Calculated properties

tetragonal VLaO₄, Ru_{V} defect, 1-in-6 replacement by MS-B86bl -> total spin moment per cell 1 Bohr magnetons, maximum spin magnetic moment on a single atom 0.612 Bohr magnetons
SnCdRb₂ in Cmcm, neutral Rbᵢ defect, 32-site supercell by r²SCAN+D3(BJ) (remark: doubtful: the moment doesn't fit the electron count, so bands are partly filled on this k-mesh) -> total spin moment per cell 0.748 Bohr magnetons, maximum spin magnetic moment on a single atom 0.019 Bohr magnetons
Ti2ZrMoTe8, neutral Ti vacancy in a sheet, 24-atom cell by r2SCAN (remark: not the ground state; doubtful) -> total spin moment per cell 2.258 Bohr magnetons
Ga7AlP8 in R3m, neutral P vacancy (site 1 of 8), 48-atom cell by r2SCAN (remark: doubtful) -> total spin moment per cell 1 Bohr magnetons, maximum spin magnetic moment on a single atom 0.108 Bohr magnetons
CoGeTe in Pbca, neutral Te_{Co} defect, 24-site supercell by r²SCAN+rVV10 (remark: doubtful: the moment doesn't fit the electron count, so bands are partly filled on this k-mesh) -> total spin moment per cell 0.720 Bohr magnetons, maximum spin magnetic moment on a single atom 0.264 Bohr magnetons
AlGa₆N₇ in Cm, neutral Nᵢ defect, 28-site supercell by r2SCAN -> total spin moment per cell 1 Bohr magnetons, maximum spin magnetic moment on a single atom 0.385 Bohr magnetons
RbBrCl₂ in P6₃/mmc, Te_{Br} defect, 1-in-8 replacement by r2SCAN -> total spin moment per cell 1 Bohr magnetons, maximum spin magnetic moment on a single atom 0.464 Bohr magnetons
Mg₂SiO₄ in Cmc2₁, Rh_{Si} defect, 1-in-6 replacement by MVS -> total spin moment per cell 1.001 Bohr magnetons, maximum spin magnetic moment on a single atom 0.576 Bohr magnetons
Al₃GaAs₄ in Cm, neutral Asᵢ defect, 32-site supercell by r2SCAN -> total spin moment per cell 1 Bohr magnetons, maximum spin magnetic moment on a single atom 0.319 Bohr magnetons
Zn₃MgS₂Te₂ in Pm, As_{Te} defect (next to 2 Mg and 2 Zn), 12.5% As-doped by r2SCAN (remark: doubtful: the moment doesn't fit the electron count, so bands are partly filled on this k-mesh) -> total spin moment per cell 0.786 Bohr magnetons, maximum spin magnetic moment on a single atom 0.228 Bohr magnetons
Ni₃Co₅Ru₂ in P3m1, Fe_{Co} defect (next to 9 Co and 3 Ru), 20% Fe-doped by HSEsol (remark: doubtful) -> total spin moment per cell 14.28 Bohr magnetons
Pt₃CoCa₂Si₄ in P4̄m2, neutral Vac_{Si} defect (site 1 of 3), 30-site supercell by r2SCAN (remark: doubtful) -> total spin moment per cell 2.614 Bohr magnetons
alpha-VSr₂O₄ in I4/mmm, La_{Sr} defect, 1-in-10 replacement by HSE06 -> total spin moment per cell 6 Bohr magnetons, maximum spin magnetic moment on a single atom 1.427 Bohr magnetons
hexagonal GeSb4Te7 in P-3m1, W substituting for Sb (site 2 of 2), 1 in 16 by r2SCAN -> total spin moment per cell 3 Bohr magnetons, maximum spin magnetic moment on a single atom 1.993 Bohr magnetons
anticotunnite Li₂O, Cr_{Li} defect (3-fold site), 1-in-32 replacement by LDA -> total spin moment per cell 5 Bohr magnetons, maximum spin magnetic moment on a single atom 3.976 Bohr magnetons
Li2ZnGeO4 in Pmn21, neutral Li vacancy, 32-atom cell by r2SCAN -> total spin moment per cell 1 Bohr magnetons, maximum spin magnetic moment on a single atom 0.218 Bohr magnetons